crystal; space group; system; theory; remark; result
beta-Si3N4; -; (H_i–O_i) defect complex; DFT-r2SCAN; "the host may rearrange around H_i–O_i(-1); the host may rearrange around O_i(-2)"; E_bind (positive = bound) for H_i^{•} + O_i′′ ⇌ (H_i–O_i)′ 2.89 eV
zinc-blende ZnSe; F-43m; Al on Zn's site next to a vacancy of Se; DFT-HSE06; the host may rearrange around Al_Zn–v_Se(0); E_bind (positive = bound) for neutral defects 0.14 eV
bixbyite In2O3; Ia-3; C on O's site next to W on In's site; DFT-HSE06; "C_O–W_In(+5) has rearranged away from the named sites; the host may rearrange around C_O–W_In(+5); C_O–W_In(+5) may not be converged; a level of C_O–W_In may be missing"; E_bind (positive = bound) for C_O^{••} + W_In^{•••} ⇌ (C_O–W_In)^{•••••} -1.59 eV
cubic InP; F-43m, #216; (C_P–H_i) defect complex; DFT-HSE06; -; "E_bind (positive = bound) for EF at the VBM 1.37 eV; E_bind (positive = bound) for EF at midgap 1.37 eV; E_bind (positive = bound) for EF at the CBM 1.32 eV; E_bind (positive = bound) for neutral defects 2.72 eV"
rutile GeO2; -; (As_Ge–N_O) defect complex; PBE0; -; "E_bind (positive = bound) for As_Ge^{•} + N_O^{×} ⇌ (As_Ge–N_O)^{•} 0.18 eV; E_bind (positive = bound) for As_Ge^{•} + N_O′ ⇌ (As_Ge–N_O)^{×} 0.88 eV"
wurtzite GaN; P63mc, #186; (Al_Ga–As_N) defect complex; DFT-r2SCAN; -; "E_bind (positive = bound) for Al_Ga^{×} + As_N^{•} ⇌ (Al_Ga–As_N)^{•} -0.24 eV; E_bind (positive = bound) for Al_Ga^{×} + As_N^{×} ⇌ (Al_Ga–As_N)^{×} -0.26 eV"
anatase TiO2; I41/amd; N on O's site next to Y on Ti's site; DFT-HSE06; "N_O–Y_Ti(+4) has rearranged away from the named sites; N_O–Y_Ti(+4) may not be converged; the host may rearrange around N_O–Y_Ti(+4)"; E_bind (positive = bound) for N_O^{•••••} + Y_Ti′ ⇌ (N_O–Y_Ti)^{••••} 0.36 eV
low quartz (SiO2); -; (C_Si–F_O) defect complex; DFT-HSE06; the host may rearrange around F_O(0); E_bind (positive = bound) for neutral defects 2.47 eV
monoclinic HfO2; P21/c, #14; (Ba_Hf–Lu_Hf) defect complex; DFT-r2SCAN; "the host may rearrange around Ba_Hf–Lu_Hf(0); the host may rearrange around Ba_Hf(+1); a lower state of Ba_Hf(+1) may be missing"; E_bind (positive = bound) for Ba_Hf^{•} + Lu_Hf′ ⇌ (Ba_Hf–Lu_Hf)^{×} 0.43 eV
ordered Hf0.5Zr0.5O2; Pc, #7; (La_Zr–Y_Zr) defect complex, alloy with ordered site occupancy; DFT-r2SCAN; -; "E_bind (positive = bound) for La_Zr^{×} + Y_Zr^{×} ⇌ (La_Zr–Y_Zr)^{×} 0.17 eV; E_bind (positive = bound) for La_Zr′ + Y_Zr′ ⇌ (La_Zr–Y_Zr)′′ -0.16 eV"
wurtzite AlN; P63mc, #186; (B_Al–Hf_Al) defect complex; DFT-HSE06; -; "E_bind (positive = bound) for B_Al^{•} + Hf_Al^{•} ⇌ (B_Al–Hf_Al)^{••} -0.18 eV; E_bind (positive = bound) for B_Al^{×} + Hf_Al^{•} ⇌ (B_Al–Hf_Al)^{•} 0.17 eV; E_bind (positive = bound) for B_Al^{×} + Hf_Al^{×} ⇌ (B_Al–Hf_Al)^{×} 0.42 eV; E_bind (positive = bound) for B_Al^{×} + Hf_Al′ ⇌ (B_Al–Hf_Al)′ 0.81 eV"
wurtzite ZnO; P63mc; Sn on Zn's site next to a vacancy of O; PBE0; Sn_Zn–v_O(+4) may not be converged; E_bind (positive = bound) for Sn_Zn^{••} + Va_O^{••} ⇌ (Sn_Zn–Va_O)^{••••} -2.12 eV
β-Ga2O3; C2/m; N on O's site next to interstitial Ga; PBE0; -; "E_bind (positive = bound) for N_O′ + Ga_i^{•••} ⇌ (N_O–Ga_i)^{••} 2.21 eV; E_bind (positive = bound) for N_O′ + Ga_i^{•} ⇌ (N_O–Ga_i)^{×} 1.06 eV"
MgO (magnesium oxide); Fm-3m, #225; (B_Mg–Ti_Mg) defect complex; PBE0; B_Mg–Ti_Mg can rearrange into a lower defect; "E_bind (positive = bound) for B_Mg^{•} + Ti_Mg^{••} ⇌ (B_Mg–Ti_Mg)^{•••} 0.08 eV; E_bind (positive = bound) for B_Mg^{•} + Ti_Mg^{•} ⇌ (B_Mg–Ti_Mg)^{••} 0.12 eV; E_bind (positive = bound) for B_Mg^{•} + Ti_Mg^{×} ⇌ (B_Mg–Ti_Mg)^{•} 0.19 eV; E_bind (positive = bound) for B_Mg^{×} + Ti_Mg^{×} ⇌ (B_Mg–Ti_Mg)^{×} 0.16 eV; E_bind (positive = bound) for B_Mg′ + Ti_Mg^{×} ⇌ (B_Mg–Ti_Mg)′ 0.60 eV"
baddeleyite (ZrO2); -; (Va_O–Va_Zr) defect complex; DFT-r2SCAN; "the host may rearrange around v_O–v_Zr(0); the host may rearrange around v_Zr(-2); v_Zr can rearrange into a lower defect"; E_bind (positive = bound) for Va_O^{••} + Va_Zr′′ ⇌ (Va_O–Va_Zr)^{×} 2.38 eV
HfSiO4; I41/amd; B on Si's site next to N on O's site; PBE0; B_Si–N_O(+4) has rearranged away from the named sites; E_bind (positive = bound) for B_Si^{×} + N_O^{••••} ⇌ (B_Si–N_O)^{••••} 4.49 eV
diamond-cubic Ge; Fd-3m, #227; (N_Ge–O_i) defect complex; DFT-HSE06; -; "E_bind (positive = bound) for EF at the VBM 0.74 eV; E_bind (positive = bound) for EF at midgap 0.84 eV; E_bind (positive = bound) for EF at the CBM 0.84 eV; E_bind (positive = bound) for neutral defects 0.82 eV"
2H-WSe2; -; (H_i–H_i) defect complex; DFT-HSE06; -; "E_bind (positive = bound) for H_i^{•} + H_i^{•} ⇌ (H_i–H_i)^{••} -0.35 eV; E_bind (positive = bound) for H_i^{×} + H_i^{×} ⇌ (H_i–H_i)^{×} 1.86 eV"
Si-I; -; (In_Si–Sb_Si) defect complex; DFT-HSE06; -; "E_bind (positive = bound) for EF at the VBM 0.46 eV; E_bind (positive = bound) for EF at midgap 0.60 eV; E_bind (positive = bound) for EF at the CBM 0.60 eV; E_bind (positive = bound) for neutral defects 1.61 eV"
zinc-blende SiGe; F-43m; B on Ge's site next to a vacancy of Ge, an ordered alloy; DFT-HSE06; "B_Ge–v_Ge(-2) can rearrange into a lower defect; v_Ge(-1) can rearrange into a lower defect"; E_bind (positive = bound) for B_Ge′ + Va_Ge′ ⇌ (B_Ge–Va_Ge)′′ -0.11 eV
zinc-blende BN; -; (C_N–H_i) defect complex; DFT-HSE06; -; "E_bind (positive = bound) for EF at the VBM 0.99 eV; E_bind (positive = bound) for EF at midgap 2.30 eV; E_bind (positive = bound) for EF at the CBM -0.60 eV; E_bind (positive = bound) for neutral defects 5.22 eV"
Si2N2O; Cmc21, #36; (Va_N–H_i) defect complex; DFT-HSE06; "v_N–H_i(0) can rearrange into a lower defect; v_N–H_i can rearrange into a lower defect; v_N(0) can rearrange into a lower defect; v_N can rearrange into a lower defect"; "E_bind (positive = bound) for EF at midgap 2.54 eV; E_bind (positive = bound) for neutral defects 3.65 eV"
zinc-blende ZnS; F-43m; Cl on S's site next to a vacancy of Zn; DFT-HSE06; -; E_bind (positive = bound) for Cl_S^{•} + Va_Zn′′ ⇌ (Cl_S–Va_Zn)′ 1.49 eV
corundum (Al2O3); -; (Cl_O–H_i) defect complex; DFT-HSE06; a lower state of Cl_O–H_i(+3) may be missing; E_bind (positive = bound) for Cl_O^{•} + H_i^{•} + h⁺ ⇌ (Cl_O–H_i)^{•••} 0.67 eV